{"formula": "ZrPtS2Se2", "sg": "P3m1", "case": "on the lattice of TiPtS2Se2", "xc": "DFT-LDA", "calculated band gap [eV]": 0.0}
{"formula": "orthorhombic calcium dioxide", "sg": "Pna2_1", "xc": "CAM-B3LYP", "calculated band gap [eV]": 9.3}
{"formula": "TiCoGe", "sg": "P-62m", "case": "-2.4% uniaxial strain along [11-20]", "xc": "PBEsol+DMFT", "calculated band gap [eV]": 0.0}
{"formula": "trigonal MoO6RbTe", "sg": "P312", "case": "[0001] axis strained uniaxially by +0.5%", "xc": "PBEsol+DMFT", "calculated band gap [eV]": 0.0}
{"formula": "cubic Hf3NTa", "sg": "Pm-3m", "xc": "rev-vdW-DF2", "calculated band gap [eV]": 0.0}
{"formula": "rhombohedral BiF6K3", "sg": "R3", "xc": "hybrid DFT (HSE06)", "calculated band gap [eV]": 6.3}
{"formula": "Cs3RbCl4", "sg": "Cmmm", "xc": "WC", "calculated band gap [eV]": 4.8}
{"formula": "monoclinic Ac4N2Te3", "sg": "C2/m", "xc": "TASK", "calculated band gap [eV]": 1.8}
{"formula": "orthorhombic AlGa3LuTi2", "sg": "Fmm2", "xc": "DFT-LDA", "calculated band gap [eV]": 0.0}
{"formula": "open-framework elemental silicon (Si24)", "case": "[010] axis strained uniaxially by -0.8%", "xc": "DD-r2SCANH", "calculated band gap [eV]": 1.0, "lab value": "unstrained Si (Si24, Cmcm): band gap = 1.35 eV (quasi-direct)"}
{"formula": "orthorhombic CaMg2Se3", "sg": "Immm", "xc": "hybrid DFT (HSE06)", "calculated band gap [eV]": 3.1}
{"formula": "monoclinic AgCa2Se4Y", "sg": "P2/m", "xc": "MS0", "calculated band gap [eV]": 1.2}